First-principles data

Compound; Space group; System; Method; Remark; Result
an isolated pair of neutral Ga and Sb atoms; -; lowest electronic state found, head-on collision, by centre-of-mass energy; scalar-relativistic r2SCAN; not checked against measurements; "apsis of the collision at 1000 eV 0.644 Å; apsis of the collision at 3000 eV 0.4608 Å"
bare Co(0001) surface; -; "surface Co atom (bonded to 9 Co, and to Pt of the adsorbate; 0.1 Å below the adsorbate-free surface's top heavy atom) beside reacted Pt(MeCp)Me3 (split into C7H10Pt (on Co) and 2 × CH3 (on Co)), at a coverage of 1.19/nm²"; r2SCAN+rVV10; other products may be lower; "lower end of the Co–Co bond-length range 2.33 Å; maximum bond distance r_max(Co–Co) 2.53 Å; interatomic distance of the Co-Pt bond (substrate to adsorbate) 2.36 Å"
ZnSe; F-43m; interstitial H at the coherent twin boundary on (111), a rotation twin, charge +1; HSE06 on r2SCAN geometries; not checked against measurements; "minimum segregation energy over sites in the planar fault, for the side of the polar fault on which the defect has the lower energy, negative if bound to the fault -0.010 eV; minimum segregation energy over sites near the planar fault, for the side of the polar fault on which the defect has the lower energy, negative if bound to the fault -0.047 eV"
amorphous SiO2 with 4.1 OH per nm²; -; "reaction [C2H3O2]* + Ru(EtCp)(NC4H4) → EtCp* + [C2H3O2]Ru(NC4H4) (Ru(EtCp)(NC4H4) = (ethylcyclopentadienyl)(pyrrolyl)ruthenium) at a full inhibitor layer of acetic acid (bound by AcOH + OH* → C2H3O2* + H2O; 3.4 per nm²), less one molecule per cell,, 1.45 nm² cell, gas at 10 Pa"; transition-state theory on HSE06-D3(BJ)//r2SCAN+rVV10; "not checked against measurements; from a constrained structure, not a true saddle; one patch of a glass that a learned potential made; the slab has a lower form; with estimated vibrations"; "log10 of the net turnover frequency in s⁻¹ at 150 °C, neglecting competing reactions -34.9; log10 of the net turnover frequency in s⁻¹ at 250 °C, neglecting competing reactions -28.6; log10 of the net turnover frequency in s⁻¹ at 350 °C, neglecting competing reactions -24.3"
hydroxylated α-Al2O3(0001), with 15.3 bridging OH per nm²; -; "B atom (in B2H5; bonded to 3 H and B, and to O of the surface) of the adsorbed product of the step O-H* + B2H6 → O-B2H5* + H2, coverage 0.73 per nm²"; r2SCAN ΔSCF on r2SCAN+rVV10 geometries; "its lab check passed, but had no case like this; the product may have lower forms"; B 1s XPS peak position on a binding-energy scale zeroed at the adsorbate-free surface's vacuum level and calibrated with one measured line 195.86 eV
otherwise H-covered Ge(001)-2×1, strained by −3.0% in its plane; -; "reaction Cl* + H* → HCl(g) (recombinative desorption; both atoms leave one Ge atom) with both atoms from the first of two neighbouring top atoms that aren't dimerised (GeH-Cl and GeH-H), 2.41 nm² cell"; transition-state theory on HSE06-D3(BJ)//r2SCAN+rVV10; r2SCAN+rVV10 missed its lab check on barriers; "log k (base 10, s⁻¹), 300 °C -2.8; log k (base 10, s⁻¹), 400 °C -0.3; log k (base 10, s⁻¹), 500 °C 1.5"
an antiparallel bilayer of HfS2 in AbC AcB stacking; -; sites lettered from the bottom, anions in capitals; HSE06 on r2SCAN+rVV10 geometries; not checked against measurements; calculated band gap 2.04 eV
W; Im3̄m, No. 229; dissolved Mo; r2SCAN meta-GGA; this method missed its lab check on differences between solutes; activation energy for vacancy-mediated diffusion at equilibrium, referenced to the most stable site 5.46 eV
oxidation of GeH₂(OH)–SiH₃ (SiGe model cluster) at the Ge–Si bond by CH3COOOH(aq); -; extra explicit H2O: 3, etchant: 1 mol/L, reaction type: multistep oxidation; ωB97M-V/SMD//B3LYP-D4; "this method missed its lab check; the change with temperature is unreliable; ωB97M-V's barriers for Ge and SiGe are far above those from measured etch rates"; "effective activation Gibbs energy at 80 °C (maximum rise above the lowest preceding minimum, reactants included) 89.7 kJ/mol; per-bond log10 TST rate (rate in s⁻¹) for 1 M etchant at T = 80 °C -0.4"
Si₂H₆* → 2 SiH₃* on Br-precovered Mo(110) (3.6 Br/nm²); -; lateral cell area: 1.12 nm²; harmonic transition-state theory on RPBE//rev-vdW-DF2; "only an estimate, as no saddle converged; further bonds break past the saddle"; log10 γ (reaction probability per gas-phase collision with the surface, no blocking by the layer, 300 °C) 0.0
melt-quenched amorphous InGaZnO₄ (quench rate 270 K/ps); -; "Zn atom (bonded to 4 O; 3.93 Å from the defect) (the higher in coupling of 2 such) at an O vacancy holding one H (charge +1; as H on metal; the missing O was bonded to 1 In, 1 Ga and 2 Zn; nearest metals Zn at 1.6 Å, In at 2.2 Å, Zn at 2.6 Å, Ga at 3.1 Å and In at 3.4 Å)"; LAK on r2SCAN geometries; "such values missed their lab check; a learned potential made the glass; includes a lasting rearrangement of the glass"; C_Q(⁶⁷Zn) 33.8 MHz
Si0.5Ge0.5(100)-(2×1), with one H on each dimer atom; -; "etch step (*Si)Si(OH)3 + H2O(g) → *SiH + Si(OH)4(g) (H2O breaking the last Si-Si back bond; once the site has reacted with 2 H2O), at the Si that starts bonded to O at 1.63, O at 1.64, O at 1.65 and Si at 2.36 Å, whose 2.36 Å bond breaks, 1.22 nm² cell"; r2SCAN+rVV10; "its k-points omit Γ, so the gap may be too wide; one random arrangement of the alloy"; "E_HOMO (slab, before reaction, vs. vacuum) -5.15 eV; energy of the lowest unoccupied state of the initial slab, referenced to vacuum -3.36 eV"
bare rutile TiO2(110); -; ordered monolayer of the thiol C4H10S (R-SH → RS* + H*, R = butyl, H* on a surface anion); BEEF-vdW on rev-vdW-DF2 geometries; "not checked against measurements; sensitive to the slab's thickness; a small difference, which magnifies errors; at one density or more, protons moved, so the layer isn't quite the equation's product"; reaction energy ΔEr per molecule inserted into the monolayer (from 2.61 to 3.49 molecules/nm², negative if downhill) -1.0 eV
TaN; P6̄m2, No. 187; free-standing 0.75 nm diameter [2-1-10] nanowire, 12 atoms/cell, cell formula Ta₆N₆, 300 K, I ∥ wire axis; r2SCAN meta-GGA; "not checked against measurements; magnetic here, unlike the bulk, perhaps spuriously; functionals differ widely on its moments"; "ballistic conductance at E − EF = -0.2 eV 2.23 G₀; ballistic conductance at E − EF = -0.1 eV 2.64 G₀; ballistic conductance at E − EF = +0.1 eV 3.61 G₀; ballistic conductance at E − EF = +0.2 eV 3.60 G₀"
CHCHCHC* -> CHCHCH* + C* at the Si-terminated tetragonal MoSi₂ (112) surface; -; -; harmonic transition-state theory on RPBE//rev-vdW-DF2; the surface itself rearranges; base-10 logarithm of the per-site reverse rate constant in s⁻¹ at 300 °C and unit coverages 5.1
single gas-phase pair of neutral Ca and As atoms; -; lowest electronic state found, relative to the separated-atom limit; scalar-relativistic CCSD(T); not checked against measurements; "interaction energy at a separation of 1.8 Å 4.990 eV; interaction energy at a separation of 2 Å 1.940 eV; interaction energy at a separation of 2.2 Å 0.419 eV"